DFT results

Al in place of one Ti atom in the top plane of the Si/Ti-terminated C54-TiSi2(131) surface, axis convention a < b < c / rev-vdW-DF2 (remark: this method missed its lab check on pure metals) / ΔE_sub (Al from Al(s), Ti to Ti(s)): 0.81 eV / E_seg (vs. equivalent site 4.6 Å deep, negative when this site is preferred): -1.87 eV
W in place of one Si atom 0.6 Å below the Si-terminated hexagonal MoSi2(10-11) surface / BEEF-vdW on rescaled rev-vdW-DF2 geometries (remark: the same calculation in rev-vdW-DF2 missed its lab check on pure metals) / ΔE_sub (W from W(s), Si to Si(s)): 2.10 eV / E_seg (vs. equivalent site 4.5 Å deep, negative when this site is preferred): -0.41 eV
P in place of one Rh atom in the top plane of the Rh(110) surface / r2SCAN+rVV10 on rescaled rev-vdW-DF2 geometries (remark: the same calculation in rev-vdW-DF2 missed its lab check on pure metals) / substitutional incorporation energy (P source: gaseous PH₃ minus 3/2 H₂, Rh sink: crystalline Rh): -2.54 eV / E_seg (vs. equivalent site 5.2 Å deep, negative when this site is preferred): -2.05 eV
one N atom filling a monovacancy 5.2 Å beneath the Mo(111) surface, off-site relaxation of N / BEEF-vdW on rescaled rev-vdW-DF2 geometries (remark: the same calculation in rev-vdW-DF2 missed its lab check on pure metals) / substitutional incorporation energy (N source: gaseous NH₃ minus 3/2 H₂, Mo sink: crystalline Mo): 2.71 eV